Calculated properties

removal of one chlorine atom from an isolated Al(SiH$_3$)Cl$_2$ molecule to leave Al(SiH$_3$)Cl
functional: B2GP-PLYP-D3(BJ)//ωB97X-D3(BJ)
remark: not checked against measurements
bond dissociation energy (BDE) at 0 K: 4.93 eV

gas-phase dissociation GaMe(NiPr2) → GaMe + NiPr2
functional: r2SCAN-D4//ωB97X-D3(BJ)
remark: not checked against measurements
bond dissociation energy (BDE) at 0 K: 1.50 eV

reaction Mo(OAc)$_3$(g) → Mo(OAc)$_2$(g) + OAc(g)
functional: B2GP-PLYP-D3(BJ)//ωB97X-D3(BJ)
remark: not checked against measurements
bond dissociation energy (BDE) at 0 K: 4.17 eV

removal of one oxygen atom from an isolated VO$_2$F molecule to leave VOF
functional: ωB97M-V//ωB97X-D3(BJ)
remark: not checked against measurements; unsure, as CCSD(T) disagrees
bond dissociation energy (BDE) at 0 K: 5.10 eV

gas-phase dissociation i-C3F7OCH3 → CF3CF(O)CF3 + CH3, parent molecule: heptafluoroisopropyl methyl ether
functional: PBE0-D3(BJ)//ωB97X-D3(BJ)
remark: not checked against measurements
bond dissociation energy (BDE) at 0 K: 3.51 eV

gas-phase dissociation HfCp2Me2 → HfCpMe2 + Cp
functional: r2SCAN-D4//ωB97X-D3(BJ)
remark: not checked against measurements
bond dissociation energy (BDE) at 0 K: 4.26 eV

gas-phase dissociation Me2S2 → SMe + SMe, parent molecule: dimethyl disulfide
functional: B2GP-PLYP-D3(BJ)//ωB97X-D3(BJ)
remark: not checked against measurements
bond dissociation energy (BDE) at 0 K: 2.63 eV

removal of one fluorine atom from an isolated PF$_2$Br molecule to leave PFBr
functional: CCSD(T)//ωB97X-D3(BJ)
remark: not checked against measurements
bond dissociation energy (BDE) at 0 K: 5.25 eV